Simulation summary

formula	space group	system	functional	principal ¹³C hyperfine value (smallest in size) [MHz]	principal ¹³C hyperfine value (middle in size) [MHz]	principal ¹³C hyperfine value (largest in size) [MHz]	core-polarization part of the isotropic ¹³C hyperfine coupling [MHz]
C	Fd-3m	Be on C's site next to Mg on C's site, charge 0, spin 1, about C3v symmetry, nucleus: C with 4 C at 1.54 to 1.55 Å, 2.52 Å from the atom with the most spin, mean of 3 alike	DFT-HSE06	1.72	3.40	3.69	-0.83